Task: estimate the the Boltzmann equation for a metal (r2SCAN, scaled by Ziman's formula, with PBEsol's spin-orbit correction) result for Zr6CoSb2 in P-62m.
Answer: electrical resistivity due to phonon scattering at 77 K in the Ziman approximation, using r2SCAN with any correction for spin-orbit interaction 10.13 μΩ cm

Task: estimate the the Boltzmann equation for a metal (r2SCAN, scaled by Ziman's formula, with PBEsol's spin-orbit correction) result for the scandium hafnium nitride Sc3Hf2N4 in C2/m, #12.
Answer: electrical resistivity due to phonon scattering at 77 K in the Ziman approximation, using r2SCAN with any correction for spin-orbit interaction 4.80 μΩ cm

Q: What does the Boltzmann equation for a metal (r2SCAN, scaled by Ziman's formula, with PBEsol's spin-orbit correction) give for Sc6Bi5Te in C2/m?
A: The electrical resistivity due to phonon scattering at 77 K in the Ziman approximation, using r2SCAN with any correction for spin-orbit interaction is 3.93 μΩ cm.

Q: What does the Boltzmann equation for a metal (r2SCAN, scaled by Ziman's formula, with PBEsol's spin-orbit correction) give for the Ca-Y-Au compound Ca2YAu3 in Cmcm, #63 (spin-orbit: if heavy)?
A: The electrical resistivity due to phonon scattering at 77 K in the Ziman approximation, using r2SCAN with any correction for spin-orbit interaction is 5.15 μΩ cm.

Task: estimate the the Boltzmann equation for a metal (r2SCAN, scaled by Ziman's formula, with PBEsol's spin-orbit correction) result for the tantalum antimonide Ta5Sb4 in I4/m, #87.
Answer: electrical resistivity due to phonon scattering at 77 K in the Ziman approximation, using r2SCAN with any correction for spin-orbit interaction 11.49 μΩ cm

Task: estimate the the Boltzmann equation for a metal (r2SCAN, scaled by Ziman's formula, with PBEsol's spin-orbit correction) result for the copper gallium telluride CuGa2Te4 in I-42m, #121.
Answer: electrical resistivity due to phonon scattering at 77 K in the Ziman approximation, using r2SCAN with any correction for spin-orbit interaction 11.51 μΩ cm

Q: What does the Boltzmann equation for a metal (r2SCAN, scaled by Ziman's formula, with PBEsol's spin-orbit correction) give for the Ta-Be compound Ta3Be2 in P4/mbm, #127?
A: The electrical resistivity due to phonon scattering at 77 K in the Ziman approximation, using r2SCAN with any correction for spin-orbit interaction is 5.72 μΩ cm.

Task: estimate the the Boltzmann equation for a metal (r2SCAN, scaled by Ziman's formula, with PBEsol's spin-orbit correction) result for Sc3TaRu4 in I4/mmm.
Answer: electrical resistivity due to phonon scattering at 77 K in the Ziman approximation, using r2SCAN with any correction for spin-orbit interaction 0.74 μΩ cm

Q: What does the Boltzmann equation for a metal (r2SCAN, scaled by Ziman's formula, with PBEsol's spin-orbit correction) give for the Ta-Ni-Zn compound TaNi5Zn2 in I4/mmm, #139?
A: The electrical resistivity due to phonon scattering at 77 K in the Ziman approximation, using r2SCAN with any correction for spin-orbit interaction is 3.03 μΩ cm.

Task: estimate the the Boltzmann equation for a metal (r2SCAN, scaled by Ziman's formula, with PBEsol's spin-orbit correction) result for the Th-Hg-Sn compound Th2Hg3Sn3 in Pmmm, #47 (spin-orbit: if heavy).
Answer: electrical resistivity due to phonon scattering at 77 K in the Ziman approximation, using r2SCAN with any correction for spin-orbit interaction 7.59 μΩ cm